the reaction O3* → O2* + O* on Ru(0001) precovered with 2.9 C2H5 per nm², 1.02 nm² cell
functional: RPBE//rev-vdW-DF2
remark: the layer rearranges into a higher form than its reference, and a lower one may exist; the search may have missed a lower arrangement of the layer; no saddle, as the path falls straight to the products; a reactant or product has no intact minimum
maximum energy along the proposed reaction path, relative to the gas-phase reactant: -2.11 eV

Co(CO)3(NO)* ⟶ Co(CO)3* + NO* on Co/Si-terminated CoSi(100) with a N(CH3)2 areal density of 2.6 per nm², 1.17 nm² cell
functional: rev-vdW-DF2
remark: this method missed its lab check on clean surfaces' barriers; the layer rearranges into a higher form than its reference, and a lower one may exist; no saddle, as the path falls straight to the products; the top lies below the separated reactants or products
maximum energy along the proposed reaction path, relative to the gas-phase reactant: -2.05 eV

Al(CH3)3* ⟶ Al(CH3)2* + CH3* on Al/Co-terminated CoAl(110) with a PF3 areal density of 3.3 per nm², 0.91 nm² cell
functional: r2SCAN+rVV10//rev-vdW-DF2
remark: the same calculation in rev-vdW-DF2 missed its lab check on clean surfaces' barriers; the energy of spin polarization is rev-vdW-DF2's; no saddle, as the path falls straight to the products; the slab's lower magnetic state isn't used; DFT didn't follow the whole path
maximum energy along the proposed reaction path, relative to the gas-phase reactant: -1.00 eV

Si2H6(ads) → 2 SiH3(ads) on Mo(110) with 7.1 preadsorbed F atoms per nm², 1.12 nm² cell
functional: rev-vdW-DF2
remark: this method missed its lab check on clean surfaces' barriers; the layer rearranges into a higher form than its reference, and a lower one may exist; no saddle, and the path may rise further
maximum energy along the proposed reaction path, relative to the gas-phase reactant: -3.24 eV